When In2SnPb (I-42d) is calculated with GGA-PBEsol, the formation enthalpy is 0.1 eV/atom.